Simulation summary

We ran DFT-r2SCAN on a (100)-oriented surface of Ag₄Bi₂O₅ (Pnna) and found that its E_surf is 0.46 J/m2.
When a (105)-oriented surface of Ce₂InO₂ (I4/mmm) is calculated with DFT-r2SCAN, the E_surf is 0.85 J/m2.
When a (111̄)-oriented surface of Ba₈F₄₀Rh₇Sb (P1̄) is calculated with DFT-r2SCAN (remark: perhaps lowered by a distortion), the E_surf is 0.50 J/m2.
When a (221)-oriented surface of B₄Sc (P4/mbm) is calculated with DFT-r2SCAN, the E_surf is 1.67 J/m2.
When a (301)-oriented surface of tetragonal germanium oxide is calculated with DFT-r2SCAN, the E_surf is 1.47 J/m2.
When a (211)-oriented surface of AgPTe (Pnma) is calculated with DFT-r2SCAN (remark: perhaps lowered by a distortion), the E_surf is 0.18 J/m2.
When a (100)-oriented surface of AlCaPd (Pbcm) is calculated with DFT-r2SCAN, the E_surf is 0.70 J/m2.
When a (101̄2)-oriented surface of Al₂Ir₃Ti (P3̄m1) is calculated with DFT-r2SCAN, the E_surf is 1.83 J/m2.